bare Cu(111), surface Cu atom (bonded to 9 Cu, and to C of the adsorbate; level with the adsorbate-free surface's top heavy atom; one of 3 alike) beside reacted COS (split into CO (on Cu) and S (on Cu)), coverage 1.14 per nm² by PBEsol ΔSCF on r2SCAN+rVV10 geometries (remark: its lab check passed, but had no case like this; other products may be lower) => Fermi-referenced Cu 2p3/2 XPS binding energy calibrated to a single measured peak 933.04 eV, binding energy offset of the copper 2p3/2 photoemission peak from the substrate's own peak 0.23 eV